Simulation summary

Q: What does r2SCAN+rVV10 give for the etch step (*Si)2SiCl2 + Cl(g) → (*Si)SiCl3 + *Si• (Cl• breaking the Si-Si back bond; once the site has reacted with 1 Cl2) on Si(111) whose top-layer Si atoms each carry one Cl (simulation cell with a 1.15 nm² cross-section parallel to the surface) (remark: an adsorbed atom starts beneath the surface; includes the strain of a crowded layer; its electronic state is in doubt; other bonds change too)?
A: The length of the new Si-Cl bond in the product is 2.05 Å.